When a sheet of Sb2Te3 is calculated with GLLB-SC, the calculated band gap is 1.34 eV.